Simulation summary

non-crystalline In-Ga oxide of metal composition In:Ga = 2:1, O atom (bonded to 4 In; 3.36 Å from the defect) at interstitial H (charge +1; as a hydroxyl; nearest metals Ga at 2.4 Å, In at 2.6 Å, Ga at 2.7 Å, In at 2.7 Å and Ga at 2.8 Å) | r2SCAN meta-GGA (remark: not checked against measurements; a learned potential made the glass; without the cell's charged background, about 0.2 eV higher per unit of positive charge; with the core hole its sign may differ) | O 1s XPS binding energy shift (initial-state approximation) referenced to the mean of all O sites in the defect-free film: 0.07 eV | defect-induced initial-state shift in the O 1s binding energy of the same atom: 0.07 eV
non-crystalline Ga-Zn oxide of metal composition Ga:Zn = 1:5, O atom (of a hydroxyl; neighbours Zn at 2.05 Å (which has 4 O), Zn at 2.13 Å (4 O), Zn at 2.47 Å (5 O); H at 0.965 Å; 0.97 Å from the defect) at interstitial H (charge -1; as a hydroxyl; nearest metals Zn at 2.4 Å, Zn at 2.6 Å, Zn at 2.7 Å, Zn at 2.7 Å and Zn at 2.7 Å) | r2SCAN meta-GGA (remark: not checked against measurements; a learned potential made the glass; metals trap two of the electrons, and in HSE06 such forms are almost never as stable as charge +1; includes a lasting rearrangement of the glass; without the cell's charged background, about 0.2 eV higher per unit of positive charge; with the core hole its sign may differ) | O 1s XPS binding energy shift (initial-state approximation) referenced to the mean of all O sites in the defect-free film: 0.14 eV | defect-induced initial-state shift in the O 1s binding energy of the same atom: 0.41 eV
amorphous mixed oxide of indium, gallium and zinc in the atomic proportions 5:1:6, O atom (bonded to 2 In and 2 Zn; 2.93 Å from the defect) at an O vacancy (charge 0; the missing O was bonded to 4 Zn; nearest metals Zn at 1.5 Å, Zn at 1.6 Å, Zn at 1.7 Å, Zn at 2.9 Å and Zn at 3.2 Å) | r2SCAN meta-GGA (remark: not checked against measurements; a learned potential made the glass; with the core hole its sign may differ) | O 1s XPS binding energy shift (initial-state approximation) referenced to the mean of all O sites in the defect-free film: 0.12 eV | defect-induced initial-state shift in the O 1s binding energy of the same atom: 0.20 eV
non-crystalline Ga-Zn oxide of metal composition Ga:Zn = 1:2, O atom (bonded to 1 Ga and 2 Zn; 3.19 Å from the defect) at an O vacancy holding one H (charge +1; as H on metal; the missing O was bonded to 1 Ga and 2 Zn; nearest metals Ga at 1.7 Å, Zn at 2.0 Å, Zn at 2.1 Å, Ga at 3.0 Å and Zn at 3.4 Å) | r2SCAN meta-GGA (remark: not checked against measurements; a learned potential made the glass; without the cell's charged background, about 0.2 eV higher per unit of positive charge; with the core hole its sign may differ) | O 1s XPS binding energy shift (initial-state approximation) referenced to the mean of all O sites in the defect-free film: 0.14 eV | defect-induced initial-state shift in the O 1s binding energy of the same atom: 0.32 eV